First-principles data

compound	symmetry	case	functional	remark	E$_{surf}$ [J/m2]	lab value
Co$_3$V(0001) slab	No. 166	13.9 Å slab	r²SCAN	doubtful	1.81	-
NO$_2$Zr$_5$(100) slab	No. 15	10.1 Å slab	r2SCAN+rVV10	-	2.54	-
Ga$_2$Ru$_3$V$_3$(11$\bar{2}$0) slab	No. 160	8.4 Å slab	HSE06	doubtful: it includes the strain energy of another functional's geometry	2.54	-
Sc2Zr2N3	C2/m	(001) surface, 16.3 Å film	HSE06	doubtful: it includes the strain energy of another functional's geometry	2.10	-
FePt4	R-3m	(10-11) surface, 4.7 Å film	MEAM (force field)	-	2.02	-
Ag$_3$La$_4$Pd(110) slab	No. 123	13.2 Å slab	HSE06	doubtful: it includes the strain energy of another functional's geometry	0.77	-
BaGe$_2$Ni(11$\bar{2}$0) slab	No. 166	4.1 Å slab	r²SCAN	-	0.78	-
Cu$_2$GeSSe$_2$(100) slab	No. 36	5.8 Å slab	r²SCAN	-	0.24	-
SnZn2Sb2	I4cm	(100) surface, 16.6 Å film	HISS	doubtful: it includes the strain energy of another functional's geometry	0.37	-
RhSiTi(100) slab	No. 62	12.4 Å slab	PET-OMat-S (machine-learned potential)	-	2.26	-
rutile-type O$_2$Si(001) slab	-	9.4 Å slab	PBEsol	-	2.89	O2Si (amorphous): mean surface energy 0.27 J/m² (surface enthalpy)
CaPt$_2$ScTi(100) slab	No. 119	10.9 Å slab	r2SCAN+SOC	-	1.41	-
Br$_6$Cs$_2$Tc(110) slab	No. 225	3.7 Å slab	optB88-vdW	doubtful: it includes the strain energy of another functional's geometry	0.25	-
FrLiZnPo2	I-4m2	(100) surface, 6.8 Å film	r2SCAN+D3(BJ)-ATM	doubtful: it includes the strain energy of another functional's geometry	0.41	-
InV$_2$(100) slab	No. 139	7.9 Å slab	HSE06	doubtful: it includes the strain energy of another functional's geometry	2.24	-
Ba6NiAu	P-31c	(11-20) surface, 7.7 Å film	MACE-MPA-0 (machine-learned potential)	-	0.32	-